ordered Mg0.75Cd0.25O (Pm-3m), (110)-plane biaxial strain: +2%, cell clamped out of plane by HSE -> calculated lowest direct bandgap 4.325 eV
O6SnSr2Ti (P4/mmm) by PBEsol0 -> calculated lowest direct bandgap 4.489 eV
O6SiTe2 (P21/c) by PW91 -> calculated lowest direct bandgap 3.707 eV
ordered Ga0.2Al0.8As (Imm2), uniaxial strain ε = -0.5% along [001] by HSE06@PBE -> calculated lowest direct bandgap 2.102 eV
alpha-SnO (P4/nmm), +3.6% biaxial strain in the (001) plane, other dimensions held by AM05+SOC -> calculated lowest direct bandgap 1.894 eV; vs measured: unstrained SnO (P4/nmm): smallest direct gap = 2.27 eV
ordered BaSn0.5Ge0.5Te2, 2D sheet by HSE06@PBE -> calculated lowest direct bandgap 0.656 eV
Sr2ZrTiO6 (Pmm2) by HSE -> calculated lowest direct bandgap 4.429 eV
chalcopyrite In0.5Ga0.5P (I-42d), (001)-plane biaxial strain: +3%, cell clamped out of plane by rev-vdW-DF2 -> calculated lowest direct bandgap 0.547 eV; vs measured: unstrained In0.5Ga0.5P (alloy, F-43m): band gap = 1.9 eV (298 K, direct, random alloy (disordered Ga/In))